Computed values

Formula & Space group & Method & Result \\
\hline
MnPt4 & C2/m & r2SCAN meta-GGA & density of states at the Fermi level with spin-orbit coupling 0.85 per eV per atom; cohesive energy E$_c$ including the spin-orbit interaction 5.15 eV atom⁻¹ \\
Ag1 Br5 Fe1 K1 & C2/c, #15 & HSE06 hybrid DFT & theoretical direct gap E$_g$^dir 1.71 eV \\
Ga1 Pt2 Sc4 & R$\bar{3}$m, #166 & r2SCAN meta-GGA & interband ε$_2$ at 0.5 eV 57; interband ε$_2$ at 0.75 eV 38; interband ε$_2$ at 1 eV 31; interband ε$_2$ at 1.25 eV 26; interband ε$_2$ at 1.5 eV 23; interband ε$_2$ at 2 eV 12 \\
Hf2 Rh2 Sc1 & Cmcm, #63 & r2SCAN meta-GGA & interband ε$_2$ at 0.5 eV 79; interband ε$_2$ at 0.75 eV 59; interband ε$_2$ at 1 eV 45; interband ε$_2$ at 1.25 eV 33; interband ε$_2$ at 1.5 eV 23; interband ε$_2$ at 2 eV 15 \\
Ca2 Ge2 In3 & Cmmm, #65 & r2SCAN meta-GGA & distance between nearest germanium atoms 2.51 Å; shortest In–Ge distance 2.83 Å; distance between nearest indium atoms 2.98 Å; shortest Ca–Ge distance 3.08 Å \\
Br6 Ca1 Rb1 Y1 & P$\bar{3}$1c, #163 & r2SCAN+rVV10 shifted to the HSE06 gap & refractive index extrapolated to infinite wavelength 1.72; electronic dielectric constant 2.95; n at 589 nm 1.75; long-wavelength birefringence 0.008; birefringence at a wavelength of 589 nm 0.008; V-number 33 \\
C3 Ca3 S1 & Cm, #8 & r2SCAN meta-GGA & 2p orbital population per C atom (occupied states) 3.6; 3p orbital population per S atom (occupied states) 5.4; centroid of the occupied S 3p PDOS (E$_{VBM}$ = 0) -3.77 eV \\
F1 Gd1 H1 I1 & R$\bar{3}$m, #166 & r2SCAN+rVV10 & 5p orbital population per I atom (occupied states) 5.2; centroid of the occupied I 5p PDOS (E$_{VBM}$ = 0) -1.59 eV; 2p orbital population per F atom (occupied states) 5.5; centroid of the occupied F 2p PDOS (E$_{VBM}$ = 0) -5.80 eV \\